First-principles data

| formula | space group | method | remark | energy of mixing ΔE_mix (reference states: ScZnInO₄ and ScZnAlO₄, both in space group R3m) [meV atom⁻¹] |
|---|---|---|---|---|
| ordered ScZnAl₀.₅In₀.₅O₄ | Cm | revPBE | doubtful: it includes the strain energy of another functional's geometry | -10.31 |